Computed values

NaLiCa2In2F12 in P3
functional: PBEsol+D3(BJ)
remark: doubtful: it includes the strain energy of another functional's geometry
energy of mixing from NaCaInF6 and LiCaInF6 in the P3 structure: 2.786 meV/atom